Calculated properties

At the r2SCAN+rVV10 level, silicon and cerium co-doped HfO2, monoclinic P21/c polymorph, 3.12% and 3.12% of cation sites respectively (stress-free, one quasi-random Hf30SiCeO64 cell) shows a CN_eff(Si) of 4.9, a d_mean(Si), bond length of 1.788 Å, a CN_eff(Hf) of 6.6, a d_mean(Hf), bond length of 2.121 Å, a CN_eff(Ce) of 6.5 and a d_mean(Ce), bond length of 2.238 Å.